First-principles data

With r2SCAN, we obtain for Nb₁₅Fe₁₆Sb₁₆ [I4̄3m, cubic] a mass per unit volume of 8.42 g/cm³, an energy above the convex hull of competing phases of 47 meV/atom, an E_coh of 4.71 eV per atom and a density of states at the Fermi level of 0.24 per eV per atom.
With r2SCAN, we obtain for Sn₄Si [P1̄, triclinic] a mass per unit volume of 5.19 g/cm³, an energy above the convex hull of competing phases of 64 meV/atom, an E_coh of 3.48 eV per atom and a density of states at the Fermi level of 0.02 per eV per atom.
With r2SCAN, we obtain for CaF2 [P6/mmm] a mass per unit volume of 2.90 g/cm³, an energy above the convex hull of competing phases of 286 meV/atom and an E_coh of 5.24 eV per atom. Experimentally, CaF2 (CaF2 type, Fm-3m) has a density of 3.18 g/cm³. Experimentally, CaF2 (Fm-3m) has a cohesive energy of 1548 kJ/mol (enthalpy of atomization).
Calculations on LiVPO₄ [Pnma, orthorhombic] with r²SCAN+U yield a mass per unit volume of 3.48 g/cm³ and an energy above the convex hull of competing phases of 14 meV/atom.
With r²SCAN+U+rVV10, we obtain for Cu₃PtO₄ [Pmna, orthorhombic] a mass per unit volume of 8.35 g/cm³.
Calculations on V₅Te₄ [C2/m, monoclinic] with r²SCAN+rVV10 yield a mass per unit volume of 6.53 g/cm³, an energy above the convex hull of competing phases of 12 meV/atom, an E_coh of 4.38 eV per atom and a density of states at the Fermi level of 0.03 per eV per atom.
With r²SCAN+rVV10, we obtain for CdGaAsO [P1, triclinic] (no spin) a mass per unit volume of 6.18 g/cm³, an E_coh of 3.51 eV per atom and a density of states at the Fermi level of 0.017 per eV per atom.
Calculations on Sc₂Si₂N₄Se [P4/n, tetragonal] with r²SCAN+rVV10 yield a mass per unit volume of 3.45 g/cm³, an energy above the convex hull of competing phases of 189 meV/atom and an E_coh of 5.98 eV per atom.